r2SCAN gives cubic BaSr3Ni in Pm-3m a D(E_F) of 0.69 per eV per atom.

r2SCAN gives rhombohedral Mg3Rh2Sn2 in R-3m a D(E_F) of 0.32 per eV per atom.